Computed values

Calculations on Ni4CuAgTe8 in F-43m with MACE-MPA-0 (machine-learned potential) yield a v_t (polycrystal) of 1.487 km s⁻¹ and a Debye characteristic temperature from elastic data of 173.9 K.

With r2SCAN, we obtain for Hf4CN3 in #221 a v_t (polycrystal) of 3.671 km s⁻¹ and a Debye characteristic temperature from elastic data of 531.7 K.

With MACE-MPA-0 (machine-learned potential), we obtain for ordered OsRuGe0.5Sn1.5 in #1 a v_t (polycrystal) of 2.457 km s⁻¹ and a Debye characteristic temperature from elastic data of 319.4 K.

With MACE-MPA-0 (machine-learned potential), we obtain for LuY3O3S3 in #6 a v_t (polycrystal) of 2.174 km s⁻¹ and a Debye characteristic temperature from elastic data of 269.6 K.

Calculations on ordered GaSb0.75P0.25 in #215 with PET-MAD-S 1.6 (machine-learned potential) yield a v_t (polycrystal) of 2.478 km s⁻¹ and a Debye characteristic temperature from elastic data of 274.6 K.

Calculations on SnPb3Ge4Si4 in Cm with MACE-MPA-0 (machine-learned potential) yield a v_t (polycrystal) of 1.810 km s⁻¹ and a Debye characteristic temperature from elastic data of 201.2 K.

With PBEsol, we obtain for ordered ScAuSn0.25Ge0.75 in #215 a v_t (polycrystal) of 2.284 km s⁻¹ and a Debye characteristic temperature from elastic data of 278.3 K.

With LDA, we obtain for Zn4Se2TeS in I-42m a v_t (polycrystal) of 2.386 km s⁻¹, a Debye characteristic temperature from elastic data of 283.5 K and an E_mix (ref. Zn2SeTe and Zn2SeS, both P-4m2) of 1.995 meV per atom.

With PBE, we obtain for ordered Si0.375Ge0.625 in #215 a v_t (polycrystal) of 3.583 km s⁻¹ and a Debye characteristic temperature from elastic data of 417.1 K.

With PET-MAD-S 1.6 (machine-learned potential), we obtain for Ag4ScMg3 in #229 a v_t (polycrystal) of 2.207 km s⁻¹ and a Debye characteristic temperature from elastic data of 277.2 K.

Calculations on Na2BiSbO4 in C2 with MACE-MPA-0 (machine-learned potential) yield a v_t (polycrystal) of 1.984 km s⁻¹ and a Debye characteristic temperature from elastic data of 259.8 K.

With PBEsol+D3(BJ), we obtain for Li6Cl4IBr in #65 a v_t (polycrystal) of 2.751 km s⁻¹ and a Debye characteristic temperature from elastic data of 347.5 K.

With PBE, we obtain for ordered In0.5Al0.25Ga0.25P0.75As0.25 in #8 a v_t (polycrystal) of 2.946 km s⁻¹ and a Debye characteristic temperature from elastic data of 337.2 K.

With SevenNet-l3i5+D3(BJ) (machine-learned potential), we obtain for ordered Sn0.25Ge0.25Si0.5O2 in #1 a v_t (polycrystal) of 2.269 km s⁻¹ and a Debye characteristic temperature from elastic data of 293.7 K.

With PBEsol, we obtain for LuYO3 in #161 a v_t (polycrystal) of 3.029 km s⁻¹ and a Debye characteristic temperature from elastic data of 420.1 K.

Calculations on ordered Mg2.5Zn0.5Ga0.5Al1.5O6 in #8 with MACE-MPA-0 (machine-learned potential) yield a v_t (polycrystal) of 3.610 km s⁻¹ and a Debye characteristic temperature from elastic data of 543.4 K.

Calculations on HfRbCsF6 in #156 with PBE yield a v_t (polycrystal) of 1.350 km s⁻¹ and a Debye characteristic temperature from elastic data of 166.6 K.

Calculations on ZnHg3Cd2Se3Te3 in #8 with Stillinger-Weber (force field) yield a v_t (polycrystal) of 1.715 km s⁻¹ and a Debye characteristic temperature from elastic data of 184.4 K.

Calculations on Nb6C2N in #149 with PET-MAD-S 1.6 (machine-learned potential) yield a v_t (polycrystal) of 2.959 km s⁻¹ and a Debye characteristic temperature from elastic data of 411.7 K.

With PET-OMAD-S (machine-learned potential), we obtain for ordered CdSe0.125S0.125Te0.75 in #8 a v_t (polycrystal) of 1.532 km s⁻¹ and a Debye characteristic temperature from elastic data of 161.4 K.

With PET-OMat-S (machine-learned potential), we obtain for ordered TaAs0.75P0.25 in #5 a v_t (polycrystal) of 2.906 km s⁻¹ and a Debye characteristic temperature from elastic data of 372.9 K.

With PET-OMat-S+D3(BJ) (machine-learned potential), we obtain for luzonite-type Al0.25Ga0.75As a v_t (polycrystal) of 2.860 km s⁻¹ and a Debye characteristic temperature from elastic data of 333.1 K.

Calculations on HfNF in #2 with PBE yield a v_t (polycrystal) of 2.280 km s⁻¹ and a Debye characteristic temperature from elastic data of 316.7 K.

With MACE-MPA-0 (machine-learned potential), we obtain for Hg5AgScZr in #38 a v_t (polycrystal) of 1.356 km s⁻¹ and a Debye characteristic temperature from elastic data of 163.2 K.